Simulation summary

Q: What does rev-vdW-DF2//r²SCAN+rVV10 give for the etch step (*Si)2(*SiH)Si(NH2) + HF(g) + H2O(g) → (*Si)2SiF(NH2) + *SiH2 + H2O(g) (HF breaking the Si-Si dimer bond, with H2O as the proton's relay) on slab of Si(100)-(2×1) with one NH2 and one H bonded to every dimer, NH2 lining one side of the row and H the other (lateral cell size: 1.18 nm²) (remark: r2SCAN+rVV10 missed its lab check on barriers)?
A: The activation energy from the adsorbed state is 1.99 eV.

Task: estimate the r²SCAN on HSE06 geometries result for a N–Ga defect pair (N(O)–Ga(Al)) in theta-Al2O3 (charge 0, spin 1/2, on the Al site with 4 O at a mean 1.77 Å and the O site with 3 Al at a mean 1.79 Å, about C1 symmetry, nucleus: Al with 5 O at 1.88 to 2.02 Å and 1 N at 1.90 Å, 1.9 Å from the atom with the most spin) (remark: the isotropic part lacks core polarization).
Answer: ²⁷Al Fermi contact coupling A_iso -30.9 MHz and ²⁷Al anisotropic hyperfine constant b (A∥ = a + 2b) 0.63 MHz

Task: estimate the r²SCAN molecular dynamics result for the recoil ejection of MoS from the surface of initially bare Mo(110), then modified (added S: 4.8 per nm²) (kick along the outward normal to the group MoS as a whole with ligands that it shared with its neighbours, which has 10 Mo-Mo, 1 Mo-S and 2 S-Mo bonds to the surface and whose Mo lies 1.74 Å below the highest atom, 0.84 nm² cell at 0 K) (remark: not checked against measurements).
Answer: est. post-escape outward K.E. of MoS (recoil energy 11.47 eV) 0.56 eV and est. post-escape outward K.E. of MoS (recoil energy 14.57 eV) 3.75 eV

Q: What does r²SCAN+rVV10 give for the reaction 1/2 S2(g) → S(surface) on clean W(110) surface after uptake of 1.2 S atoms/nm² (in-plane supercell area: 0.85 nm2) (remark: this method missed its lab check)?
A: The mean ΔE_rxn from zero up to this coverage is -4.09 eV.

Q: What does r²SCAN+rVV10 give for wurtzite ZnO with 4.17% Mn on the cation sublattice (cell and ions relaxed to zero stress, single Zn46Mn2O48 SQS cell)?
A: The Bader charge of Zn (average) is 1.29 e, the Bader charge of Mn (average) is 1.43 e and the Bader charge of O (average) is -1.29 e.

Task: estimate the r²SCAN on HSE06 geometries result for Ta on Sn's site next to Zn on Sn's site in rutile SnO2 (space group P42/mnm) (charge +1, spin 1, about C1 symmetry, nucleus: Ta with 6 O at 1.86 to 2.09 Å, part of the defect, 4.9 Å from the atom with the most spin) (remark: transition-metal guests' couplings missed their lab check; the isotropic part lacks core polarization; in a test radical the isotropic part was over 25% off the all-electron value).
Answer: axial component b of the ¹⁸¹Ta hyperfine tensor (A∥ = A_iso + 2b) -0.09 MHz

Q: What does PBE0-D3(BJ) on r²SCAN+rVV10 geometries give for the reaction W-O + H2 → W-H + H-O of one molecule with one W-O bond in WO3 (amorphous) (for the bond that gave the lowest TS in the search) (remark: barely checked against measurements; a learned potential made the glass; its cells are open ones, with large voids; probably about 0.2 eV too low, to judge by coupled cluster on molecules; the search is unsure in glasses with a metal; reducing the cations instead may be far more favourable; the attacked bond doesn't fully break)?
A: The barrier height from the molecule's lowest-energy configuration adjacent to the bond is 1.40 eV.

Task: estimate the r²SCAN ΔSCF on r²SCAN+rVV10 geometries result for a surface Ta atom (bonded to 10 Ta, and to Cl of the adsorbate; level with the adsorbate-free surface's top heavy atom; one of 4 alike) beside intact adsorbed MoCl5 on bare Ta(110) (coverage 0.81 per nm²) (remark: its lab check passed, but had no case like this; at best metastable, as a reacted form is lower).
Answer: EB(Ta 4f7/2) (EF = 0, calibrated to one experimental line) 22.03 eV, Ta 4f7/2 chemical shift referenced to the substrate's own Ta 4f7/2 line 0.46 eV, initial-state term of ΔEB(Ta 4f7/2) relative to the substrate line 0.56 eV and final-state term of ΔEB(Ta 4f7/2) relative to the substrate peak -0.10 eV